{"formula": "the gas-phase abstraction ReF6 + SiCl3 → ReF5 + SiCl3F", "xc": "ωB97M-V//ωB97X-D3(BJ)", "remark": "this method missed its lab check on transition metals' reaction enthalpies; strong spin-orbit coupling is left out", "reaction enthalpy at 298 K [kJ/mol]": -285.9, "Gibbs energy of reaction at 100 °C and 1 bar [kJ/mol]": -286.5, "Gibbs energy of reaction at 200 °C and 1 bar [kJ/mol]": -286.8, "Gibbs energy of reaction at 300 °C and 1 bar [kJ/mol]": -287.1, "Gibbs energy of reaction at 400 °C and 1 bar [kJ/mol]": -287.5}
{"formula": "the gas-phase protolysis Ti(OH)3Br + H2O → Ti(OH)4 + HBr", "xc": "ωB97M-V//ωB97X-D3(BJ)", "remark": "this method missed its lab check on transition metals' reaction enthalpies", "reaction enthalpy at 298 K [kJ/mol]": 29.6, "Gibbs energy of reaction at 100 °C and 1 bar [kJ/mol]": 31.1, "Gibbs energy of reaction at 200 °C and 1 bar [kJ/mol]": 31.2, "Gibbs energy of reaction at 300 °C and 1 bar [kJ/mol]": 31.2, "Gibbs energy of reaction at 400 °C and 1 bar [kJ/mol]": 30.9}